Computed values

Au_Si near the interface of HfO<sub>2</sub>/SiO<sub>2</sub> on Si<sub>0.75</sub>Ge<sub>0.25</sub>(001) strained to Si, interface 1 (upper (001) face of Si<sub>0.75</sub>Ge<sub>0.25</sub> under SiO<sub>2</sub>), 3.0 Å into Si<sub>0.75</sub>Ge<sub>0.25</sub> by TASK (remark: one site in one model) -> E<sub>t</sub> − E<sub>v</sub> (0/-1), Si<sub>0.75</sub>Ge<sub>0.25</sub> 0.12 eV
rutile TiO2 with 1 Bi for Ti and 1 Ta for Ti in 16 formula units, lowest arrangement found, stress-free, space group P1, the ideal rutile cell's axes a ≤ b, single domain at 0 K and fixed strain by r2SCAN+rVV10 with PBEsol's Born charges and ε∞ (remark: this method missed its lab check; the rutile cell can't hold a distortion that may lower it; a very soft mode makes the permittivity uncertain along one axis; functionals disagree on how polar it is; the cell is polar, so this may be a frozen ferroelectric's response; undoped rutile TiO2 comes out much too soft) -> static relative permittivity ε<sub>r</sub> (lowest principal value) 154, intermediate principal value of the static permittivity tensor 224, ε<sub>static</sub> (largest eigenvalue) 530
gaseous ZnMe(iBu), name: isobutyl(methyl)zinc by G0W0@ωB97X-D3(BJ)//ωB97X-D3(BJ) (remark: not checked against measurements) -> ionization energy of occupied level 2, counted from the highest, degenerate levels grouped 11.0 eV, ionization energy of occupied level 3, counted from the highest, degenerate levels grouped 11.6 eV, ionization energy of occupied level 4, counted from the highest, degenerate levels grouped 12.3 eV, ionization energy of occupied level 5, counted from the highest, degenerate levels grouped 12.8 eV, ionization energy of occupied level 6, counted from the highest, degenerate levels grouped 13.4 eV, ionization energy of occupied level 7, counted from the highest, degenerate levels grouped 13.7 eV
wurtzite gallium nitride, complex of a vacancy on the Ga sublattice and a Be dopant on a Ga site, spin-polarized, total moment 2 μB at charge state -2 and 1 μB at charge state -3 by HSE06 (remark: the pair isn't bound at some charges; such values missed their lab check) -> photoluminescence linewidth at 0 K for recombination of a valence-band hole with the defect in charge state -3 0.34 eV
4H-silicon carbide, vanadium dopant on a C site, lattice site of multiplicity 2 and Wyckoff letter a, bonded to 4 Si, bond lengths averaging 1.89 Å by DD-RSH-CAM (remark: this method missed its lab check on levels) -> zero-phonon line for electron capture in charge state +2 1.96 eV, relaxation energy for electron capture in charge state +2 0.37 eV, avg. phonon energy (e⁻ capture at q = +2) 70 meV, lower bound on the Huang–Rhys factor S for electron capture in charge state +2 5.3, classical activation energy for non-radiative electron capture by a centre of charge +2 1.70 eV, vertical emission energy for radiative electron capture by the +2 state 1.59 eV
substitutional Rh at the Si site 4.9 Å below the Ni/Si-terminated NiSi(111) surface, b < a < c setting by BEEF-vdW on rescaled rev-vdW-DF2 geometries (remark: the same calculation in rev-vdW-DF2 missed its lab check on pure metals) -> reaction energy ΔE for host + Rh(s) → Rh-substituted host + Si(s) 1.43 eV
a free-standing (110) film of 8 cation layers cut from monoclinic (P21/c) Hf0.5Zr0.5O2, Hf and Zr in alternate planes, with 3 HF taken up on each face per 38 Å² cell by r2SCAN+rVV10 (remark: not checked against measurements; sensitive to the arrangement of H) -> mean bond length of F bound to 1 cation (at the face with the higher vacuum level) 1.98 Å, mean Bader charge of F bound to 1 cation (at the face with the higher vacuum level) -0.74 e, average bond length of 2-fold coordinated F at the surface with the higher vacuum level 2.14 Å, ⟨q<sub>Bader</sub>⟩ of F bound to 2 cations at the higher-E<sub>vac</sub> surface -0.77 e, average bond length of 3-fold coordinated O at the surface with the higher vacuum level 2.08 Å, ⟨q<sub>Bader</sub>⟩ of O bound to 3 cations at the higher-E<sub>vac</sub> surface -1.30 e
wurtzite AlN (space group P63mc), Ca on Al's site next to Ca on Al's site, in its lowest form at each charge by r2SCAN (remark: not checked against measurements) -> lowest eigenvalue of the elastic dipole tensor in charge state -1, with the Fermi level at the VBM (positive for lattice expansion) 18.1 eV, middle of the three eigenvalues of the elastic dipole P, charge state q = -1, Fermi level pinned at the VBM, P > 0 for expansion 39.9 eV, P<sub>1</sub> in the -1 charge state for E<sub>F</sub> = E<sub>v</sub> (elastic dipole principal values ordered P<sub>1</sub> ≥ P<sub>2</sub> ≥ P<sub>3</sub>, positive for dilatation of the crystal) 41.1 eV